First-principles data

crystal, space group, system, functional, remark, average volume per atom [Å3/atom]
Ba2VO3H, Immm, at 3 GPa, r²SCAN+rVV10, -, 14
CoCu3Al6, P3m1, -, r²SCAN-L, -, 14
HfPbO4, Cmmm, -, DFT-r2SCAN, -, 13
arsenopyrite-type IrN2, -, -, DFT-PBEsol, -, 9
TiMnIrCu, P4_2/mmc, -, DFT-r2SCAN, doubtful, 14
FeCo4Pt, F-43m, -, DFT-HSE06, -, 13
LaCu2BiO2Te2, Cmm2, Cmm2 order, DFT-PBEsol, doubtful: it relaxed to a cell whose proportions differ from the given one's by over 8%, 19
Ti6AlGa2N3, C2/m, C2/m order with 33% unlike pairs, PET-OMat-S (machine-learned potential), -, 13
MoPt3, I4/mmm, -, SevenNet-0 (machine-learned potential), -, 16
Hf4S5Te3, P3m1, -, r²SCAN+D3(BJ), -, 25
Fe7InCN, F-43m, -, MACE-MPA-0 (machine-learned potential), -, 11
GaAl3B2N6, P3m1, -, PET-OMat-S (machine-learned potential), -, 9